First-principles data

Calculations on HfI4 adsorbed on a full inhibitor layer of (dimethylamino)trimethylsilane (bound by SiMe3(NMe2) → SiC5H14N* + ½ H2; 2.0 per nm²) on bare W(110) (1.48 nm² cell, gas at 10 Pa) with transition-state theory on optB88-vdW//r2SCAN+rVV10 (remark: not checked against measurements; it binds more strongly between the inhibitors; with estimated vibrations) yield a log10 of the fractional coverage of physisorbed or chemisorbed intact molecules in equilibrium with the gas at 250 °C, not counting reactions of -8.9.

Calculations on HfCl4 adsorbed on a full inhibitor layer of bis(dimethylamino)dimethylsilane (bound by SiMe2(NMe2)2 → SiC4H12N* + C2H6N*; 1.1 per nm²), less one molecule per cell, on pristine TiN(100) (1.78 nm² cell, gas at 10 Pa) with transition-state theory on rev-vdW-DF2//r2SCAN+rVV10 (remark: not checked against measurements; with estimated vibrations) yield a log10 of the fractional coverage of physisorbed or chemisorbed intact molecules in equilibrium with the gas at 250 °C, not counting reactions of 0.0.

Calculations on bis(cyclopentadienyl)dimethylhafnium adsorbed on a full inhibitor layer of trimethoxy(propyl)silane (bound by Si(nPr)(OMe)3 + H* → SiC5H13O2* + CH4O; 2.5 per nm²) on OH-terminated amorphous HfO2 (6.7 OH nm⁻²) (1.19 nm² cell, gas at 10 Pa) with transition-state theory on r2SCAN+rVV10 (remark: not checked against measurements; one patch of a glass that a learned potential made; with estimated vibrations) yield a log10 of the fractional coverage of physisorbed or chemisorbed intact molecules in equilibrium with the gas at 250 °C, not counting reactions of -8.4.

With transition-state theory on r2SCAN+rVV10, we obtain for tetrakis(dimethylamido)hafnium adsorbed on a full inhibitor layer of CF3COOH (bound by CF3COOH + OH* → C2O2F3* + H2O; 3.4 per nm²), less one molecule per cell, on OH-terminated amorphous SiO2 (4.1 OH nm⁻²) (1.45 nm² cell, gas at 10 Pa) (remark: not checked against measurements; one patch of a glass that a learned potential made; the slab has a lower form; with estimated vibrations) a log10 of the fractional coverage of physisorbed or chemisorbed intact molecules in equilibrium with the gas at 250 °C, not counting reactions of -9.4.

With transition-state theory on optB88-vdW//r2SCAN+rVV10, we obtain for tricarbonyl(1,3-cyclohexadiene)ruthenium adsorbed on bare (110) face of molybdenum (1.12 nm² cell, gas at 10 Pa) (remark: not checked against measurements) a log10 of the fractional coverage of physisorbed or chemisorbed intact molecules in equilibrium with the gas at 250 °C, not counting reactions of 0.0.

Calculations on HfCl4 adsorbed on β-Si3N4(0001) with 6.0 OH and 6.0 NH per nm² (1.50 nm² cell, gas at 10 Pa) with transition-state theory on optB88-vdW//r2SCAN+rVV10 (remark: not checked against measurements; includes a surface proton's move; the slab has a lower form) yield a log10 of the fractional coverage of physisorbed or chemisorbed intact molecules in equilibrium with the gas at 250 °C, not counting reactions of -0.2.

With transition-state theory on HSE06-D3(BJ)//r2SCAN+rVV10, we obtain for tetrakis(dimethylamido)hafnium adsorbed on a full inhibitor layer of (dimethylamino)trimethylsilane (bound by SiMe3(NMe2) + H* → SiC3H9* + C2H7N; 3.0 per nm²) on hydroxylated monoclinic ZrO2(-111) facet bearing 4.5 bridging OH groups per square nanometer (1.33 nm² cell, gas at 10 Pa) (remark: not checked against measurements; with estimated vibrations) a log10 of the fractional coverage of physisorbed or chemisorbed intact molecules in equilibrium with the gas at 250 °C, not counting reactions of -8.6.

Calculations on tetrakis(dimethylamido)hafnium adsorbed on a full inhibitor layer of ethanol (bound by EtOH → C2H5O* + ½ H2; 4.7 per nm²) on bare (111) face of copper (1.48 nm² cell, gas at 10 Pa) with transition-state theory on optB88-vdW//r2SCAN+rVV10 (remark: not checked against measurements; with estimated vibrations) yield a log10 of the fractional coverage of physisorbed or chemisorbed intact molecules in equilibrium with the gas at 250 °C, not counting reactions of -8.2.